Computed values

## Ni2Sn3 (P-3m1)
r²SCAN results
volume: 19.0 Å³ per atom

## Ga$_{2}$AuPdZr$_{2}$ (P$\bar{3}$m1), superlattice with 2/2 periodicity
r²SCAN results
volume: 17.7 Å³ per atom

## InCu$_{3}$ (Pmmn)
r²SCAN results
volume: 13.8 Å³ per atom

## TaRu2In (Fm-3m)
HSE06 results
volume: 15.7 Å³ per atom

## GaCuTa$_{4}$ (I422)
MACE-MPA-0 (machine-learned potential) results
volume: 16.5 Å³ per atom

## BiCu$_{2}$Ca$_{2}$Sb (P$\bar{4}$m2), superlattice with 1/1 periodicity
PET-OMAD-S (machine-learned potential) results
volume: 22.9 Å³ per atom

## ordered CuCNSe$_{0.5}$S$_{0.5}$ (P3m1), superlattice with 1/1 periodicity
HSE06 results
volume: 19.2 Å³ per atom

## Zn$_{2}$C (Fm$\bar{3}$m)
r²SCAN results
volume: 11.5 Å³ per atom